Compound; Space group; System; Functional; Remark; Result
HI adsorbed on Rh(111) precovered with 1.9 (Cp) per nm²; -; 1.57 nm² cell; rev-vdW-DF2; -; "q_ads (Bader) 0.08 e; change in work function due to adsorption -0.11 eV; largest harmonic frequency of the adsorbed species 1794 cm⁻¹"
rhodium silicide; Pnma; vacancy-assisted Ni migration, Si-substitutional, in a pair with V_Si, axes chosen so that c > a > b; r²SCAN; "not checked against measurements; activation energies built on it missed their lab check"; "energy barrier for migration parallel to [010] 0.56 eV; upper bound on the migration barrier for three-dimensional diffusion 1.70 eV; highest saddle-point energy for solute jumps, relative to the most stable solute–vacancy pair 0.36 eV"
silicon; -; Te–Te defect pair (Te_Si–Te_Si), charge 0, atom: Te with 3 Si at 2.57 to 2.58 Å, part of the defect; HSE06 ΔSCF on r2SCAN geometries; "such values missed their lab check, which had only other elements; one k-point can split like atoms by about 0.3 eV; less sure, as charge may have moved towards the hole"; Te 3d core-level binding energy shift relative to substitutional Te on the Si site in charge state +2 -1.54 eV
α-cristobalite SiO2(101) with 4.9 single silanols per nm²; -; band of the bend of OH bonded to Hf and Si (one mode per cell) at the reacting site after the step O-Hf(NEtMe)(OH)2* + H2O → O-Hf(OH)3* + HNEtMe (earlier: Hf(NEtMe)4 binds at O-H and loses NEtMe as HNEtMe, then H2O replaces the grafted group's NEtMe with OH, releasing HNEtMe (twice)), 1.6 nm² cell; GGA-PBEsol; "not checked against measurements; the product may have lower forms"; IR intensity per cell with the field normal to the surface 25 km/mol
CH3C(CH2)CH3* on Al-terminated NiAl(100); -; -; rev-vdW-DF2; -; "nearest surface Al distance from adsorbate C 2.02 Å; maximum C-C bond length within the adsorbate 1.56 Å"
La in place of Hf at the 180° domain wall on (010) in polar orthorhombic (Pca21) HfO2; -; with the tetragonal pattern kept and the polar layers in register, at +1% biaxial strain across the polar axis, charge -1, defect at (0, 0, 0) of the non-polar parent's cell, one defect per 53 Å² of wall, wall moving with oxygen staying in its cation tetrahedron; LDA on r2SCAN+rVV10 geometries; "not checked against measurements; may be far too low, as this method favours a form midway through the step"; domain-wall propagation barrier in the absence of the defect, at equal wall area 0.255 eV
amorphous Ga-Zn-O with Ga:Zn = 5:1; -; "Ga atom (bonded to 5 O; 3.86 Å from the defect) at an O vacancy (charge 0; the missing O was bonded to 2 Ga and 1 Zn; nearest metals Ga at 1.3 Å, Zn at 1.8 Å, Ga at 2.4 Å, Ga at 2.9 Å and Zn at 3.5 Å)"; r²SCAN; "such values missed their lab check; a learned potential made the glass"; "C_Q(⁷¹Ga) 9.9 MHz; quadrupolar asymmetry 0.60"
the gas-phase ligand exchange WH2Br3 + AlH3 → WH3Br2 + AlH2Br; -; -; r2SCAN-D4//ωB97X-D3(BJ); "not checked against measurements; the saddle lies below the separated products; strong spin-orbit coupling is left out"; ΔH‡ (298 K, doublet path, vs. separated reactants) -110.8 kJ/mol
amorphous Ga-Zn oxide (Ga:Zn = 1:5); -; "Zn atom (bonded to 4 O; 3.33 Å from the defect) at an O vacancy (charge +2; the missing O was bonded to 2 Ga and 1 Zn; nearest metals Ga at 1.9 Å, Zn at 2.2 Å, Zn at 3.3 Å, Zn at 3.5 Å and Zn at 3.5 Å)"; LAK on r2SCAN geometries; "such values missed their lab check; a learned potential made the glass; includes a lasting rearrangement of the glass"; ⁶⁷Zn quadrupolar coupling constant C_Q 11.3 MHz
gaseous TeBr4; -; name: tellurium tetrabromide; binary-encounter-Bethe (BEB) theory on G0W0 levels//ωB97X-D3(BJ); not checked against measurements; "total electron impact ionisation cross-section at 10 eV 0.0718 Å²; total electron impact ionisation cross-section at 12 eV 1.67 Å²; total electron impact ionisation cross-section at 15 eV 5.62 Å²; total electron impact ionisation cross-section at 20 eV 11.4 Å²; total electron impact ionisation cross-section at 30 eV 18.2 Å²; total electron impact ionisation cross-section at 50 eV 22.3 Å²"
amorphous InGaZnO4 generated with a cooling rate of 3 K/ps; -; "O atom (bonded to 1 In and 2 Ga; 2.62 Å from the defect) at an O vacancy with one H 2.9 Å away (charge -1; as H on metal; the missing O was bonded to 3 In; the metals nearest to the vacant site are In at 1.9 Å, In at 1.9 Å, In at 2.0 Å, Zn at 2.9 Å and Ga at 3.5 Å)"; r²SCAN; "such values missed their lab check; a learned potential made the glass; metals trap two of the electrons, and in HSE06 such forms are almost never as stable as charge +1; includes a lasting rearrangement of the glass"; "nuclear quadrupole coupling constant C_Q of ¹⁷O 5.29 MHz; quadrupolar asymmetry 0.72"
interstitial Rh in amorphous TiSi2O6; -; q = +2, EF = Eg/2 above the VBM, average of the lowest-energy sites of all cells; r2SCAN+rVV10 on r2SCAN geometries; "not checked against measurements; a learned potential made the glass"; "insertion energy relative to bulk Rh 2.29 eV; E_sol vs. isolated Rh atom -3.49 eV"
reaction Si3H8* → SiH3SiH2* + SiH3* on Ru/Si-terminated CsCl-type RuSi(110) precovered with 6.2 CO per nm²; -; slab area 0.97 × 10⁻¹⁴ cm² per cell; harmonic transition-state theory on optB88-vdW//rev-vdW-DF2; "the same calculation in rev-vdW-DF2 missed its lab check on clean surfaces' barriers; it may split as it lands; the barrier may be too high, as the path starts above the reactants' lowest state; the saddle has no imaginary mode on a rigid slab; the surface itself rearranges"; "log10(kf/s⁻¹) at 200 °C 1.4; log10(kf/s⁻¹) at 300 °C 3.3; log10(kf/s⁻¹) at 400 °C 4.6"
single Ca atom on freestanding 1H-MoTe2 monolayer with an Te divacancy formed by removing the top and bottom Te atoms of one column; -; -; rev-vdW-DF2 on r2SCAN+rVV10 geometries; the same calculation in r2SCAN+rVV10 missed its lab check; "Eb at the lowest-energy site, relative to the free atom (positive = bound) 2.97 eV; saddle-point energy for permeation relative to the free atom -1.71 eV; ΔE at the most stable site, relative to an adatom on the defect-free sheet -2.01 eV; energy at the top of the pass-through path measured from the adatom state on the pristine monolayer -0.76 eV"
Ge(111), with one H on each top Ge atom; -; etch step (*Ge)GeH2(OH) + H2O(g) → *GeH + GeH2(OH)2(g) (H2O breaking the last Ge-Ge back bond), 1.25 nm² cell; HSE06-D3(BJ)//r2SCAN+rVV10 with a ωB97M-V cluster correction; not checked against measurements; "adsorption energy of the pre-reaction complex (negative if exothermic) -0.29 eV; E_rxn (non-interacting products minus non-interacting reactants) 0.32 eV; reaction energy before product desorption (relative to isolated reactants) 0.09 eV; E_des of the gaseous product 0.22 eV"
ferroelectric orthorhombic hafnium oxide; -; N substituting for O, O site type: 3 × Hf at mean 2.10 Å, spin polarization 1 μB at q = +4 and 0 μB at q = +3; HISS; "it has rearranged away from the named sites; one charge is never the lowest (negative U); such values missed their lab check"; "classical (Franck-Condon) emission energy for radiative electron capture at charge +4 4.03 eV; Franck-Condon photoionization energy for hole release from charge +4 2.94 eV"